Computed values

| Compound | Symmetry | Case | Theory | Result |
|---|---|---|---|---|
| Zr2CaBaO6 | I-42m, No. 121 | cell parameters taken from SrCaZr2O6 | r²SCAN | electron effective mass m* 0.99 mₑ |
| Pb3CdSe2Te2 | R3m | - | mBJ | calculated direct band gap 1.145 eV |